Simulation summary

At the r2SCAN level, intermetallic MoPd₂Zn (space group P4/mmm) shows an ωp of 3.67 eV, a vF,rms of 4.66 ×10⁵ m/s, a product of resistivity and mean free path of 19.5 ×10⁻¹⁶ Ω m², a lowest free-carrier plasma energy of 3.58 eV, a Drude plasma energy (maximum over directions) of 3.71 eV and a resistivity–mean free path product along the best axis of 17.6 ×10⁻¹⁶ Ω m².
According to r2SCAN, intermetallic La₃Co₂Ni₄ (space group C2/m) has an ωp of 1.86 eV, a vF,rms of 2.32 ×10⁵ m/s, a product of resistivity and mean free path of 35.8 ×10⁻¹⁶ Ω m², a lowest free-carrier plasma energy of 1.08 eV, a Drude plasma energy (maximum over directions) of 2.23 eV and a resistivity–mean free path product along the best axis of 24.7 ×10⁻¹⁶ Ω m².